Calculated properties

At the r²SCAN level, the cubic Co₂ZnSi (110) surface (No. 225) (remark: on (110), next to Co) shows a kinetic barrier to dissociative adsorption of H₂O gas with the r2SCAN meta-GGA of 0.58 eV, a dissociation barrier of adsorbed H₂O (r2SCAN) of 0.91 eV, an ETS(H₂O dissociation, r²SCAN) of 0.583 eV and a H₂O dissociated-state energy with the fragments next to each other (r2SCAN meta-GGA) of -0.34 eV.

According to HSE06, CdAl4Sb4S (R3m) has a calculated bandgap of 1.4 eV.

According to HSE06, RbTaCl6 (R-3) has a calculated bandgap of 4.0 eV.

At the r2SCAN+U level, orthorhombic MgCo₂Mn₂O₈ (No. 44) shows a formation energy from the elements of -1.8 eV per atom.

According to r2SCAN+rVV10, the post-perovskite NaIrO₃ (011) surface has an E_vac − EF of 5.5 eV.

According to r²SCAN, the monoclinic La₂Cu₇Al₃ (001) surface (No. 10) has a surface energy γ of 1.3 J/m².

At the r²SCAN level, the cubic Mg₂Pt₃B (110) surface (No. 212) shows an E_vac − EF of 3.8 eV.

At the r²SCAN level, the rhombohedral IrSi₆₄ (0001) surface (No. 166) shows a surface energy γ of 1.6 J/m².

At the HSE06+D3 level, orthorhombic CsNdCdTe₃ (No. 63) (remark: 4f moments left out) shows a magnetization M of 0.0 μB per atom.

At the r²SCAN level, orthorhombic TlAgS (No. 62) shows a calculated Eg^dir of 0.65 eV.

According to r²SCAN, the (01-1) surface of Zn12ZrGe5O24 (P1) has a surface energy γ of 1.1 J/m².

At the the study of doping limits (r2SCAN+rVV10, against HSE06's band edges) level, wurtzite-stannite Cu₂CdSiSe₄ shows an upper limit of the Fermi level under n-type doping, measured down from the CBM of 0.793 eV and an E_pin(p-type) − E_VBM of 0.05 eV.

At the r²SCAN level, the rhombohedral LiCa₂Pd₃ (101̄1) surface (No. 166) shows a surface energy γ of 1.0 J/m².

At the r2SCAN+rVV10 level, trigonal Mg₂SCl₂ (No. 164) shows a B0 of 33 GPa.

At the the study of a defect (r2SCAN, along one configuration coordinate) level, the point defect Al_Se in orthorhombic YNbO₂(SeO₃)₂ (No. 64) shows a full width at half-maximum (FWHM) of the defect-related PL band at 300 K of 0.71 eV and a Huang–Rhys parameter S of the defect center of 21.8.

According to r²SCAN, the rhombohedral Ca₇Ta₁₂SiO₃₈ (123̄2) surface (No. 146) has a surface energy γ of 0.8 J/m².

According to PBEsol with ACBN0's U's, monoclinic KFeTi₃O₈ (No. 8) has a calculated ACBN0 band gap of 1.73 eV.

At the r²SCAN level, orthorhombic K₄BaTa₆Si₄O₂₆ (No. 38) shows a magnetization M of 0.0 μB per atom.

According to r²SCAN, monoclinic BaTeO₃ (No. 11) has a position of the hole polaron level relative to the valence band edge of 1.56 eV and an EST(h⁺) of 0.492 eV.

At the r²SCAN level, β-HgCrO₄ shows an atomic volume of 15 Å³ per atom.

At the r²SCAN level, the (012) surface of CeCoAl4 (Pmma) shows a surface energy γ of 1.4 J/m².

According to NEVPT2, orthorhombic La₄Zn₃O₉ (No. 62) has a Ni²⁺ ³T_2 absorption band energy of 1.268 eV, a d–d excitation energy to the ³T_1(F) state of nickel(II) of 2.20 eV and an E(³T_1(P)) of Ni²⁺ of 3.78 eV.

At the r2SCAN+rVV10 level, seligmannite (PbCuAsS₃) shows a formation energy from the elements of -0.4 eV per atom.

According to r²SCAN, the tetragonal Nb₅Be₂Sb (001) surface (No. 140) has a ΔE_ads of undissociated H₂O at the r²SCAN level of -0.94 eV.

At the HSE06 level, monoclinic SnC₂O₄ (No. 15) shows a calculated Eg^dir of 3.84 eV.

At the r²SCAN level, a neutral N vacancy in Zr3FeN (Cmcm) (N-rich) shows a formation energy E_f of 4.2 eV.

According to QSGW with the vertex, monoclinic Hg₅I₂ (No. 12) has a quasiparticle band gap from QSGW including vertex corrections of 1.73 eV and a smallest direct gap in vertex-corrected quasiparticle self-consistent GW of 2.16 eV.

According to r2SCAN+rVV10, trigonal LaPdI (No. 164) has a ρ_calc of 6.36 g/cm^3, an energy above the convex hull of competing phases of 19 meV atom⁻¹ and an atomisation energy per atom of 4.62 eV per atom.

At the r2SCAN+rVV10 level, hexagonal RhTe (No. 194) shows a ρ_calc of 9.70 g/cm^3, an energy above the convex hull of competing phases of 51 meV atom⁻¹, an atomisation energy per atom of 4.52 eV per atom and a density of states at the Fermi level of 0.57 per eV per atom.

At the r²SCAN level, monoclinic Be₂Si₂As₃P (No. 5) (elements: metals) shows an E_form of the lowest-energy stoichiometric antisite pair of 1.00 eV.

At the RPBE level, tetragonal SmNi₂Sn₂ (No. 129) shows an E_ads(S) from RPBE of -2.20 eV.

According to r2SCAN+rVV10, the monoclinic Cu₂CdGeTeSe₃ (001) surface (No. 8) (remark: may be polar) has a surface energy γ of 0.9 J/m².